Computed values

compound; symmetry; theory; remark; ΔE_mix vs. P6̄2m Hf₅Al and P6̄2m Zr₅Al [meV atom⁻¹]
Hf2Zr3Al; Amm2; hybrid DFT (HSE06); doubtful: it includes the strain energy of another functional's geometry; 2.284
Hf-Zr-Al compound HfZr₄Al; Amm2; LAK; doubtful: it includes the strain energy of another functional's geometry; 1.477